{"formula": "Hg(SCN)Cl", "sg": "#62", "xc": "r2SCAN+rVV10", "density [g/cm³]": 4.64, "energy above competing phases [meV/atom]": 268, "cohesive energy [eV/atom]": 3.59}